Simulation summary

Crystal  Symmetry  Method  Result
Mg$_2$PbGePAs$_3$  P1, triclinic  HSE  mean atomic volume 26.1 A^3/atom
MgLa$_2$TiO$_6$  R-3, rhombohedral  GGA-PBEsol  softest optical mode frequency at q = 0 (negative if unstable) -50.47 cm-1; average ε$_∞$ 5.320; n$_∞$ (orientational average) 2.307; optical birefringence (extraordinary minus ordinary) -0.069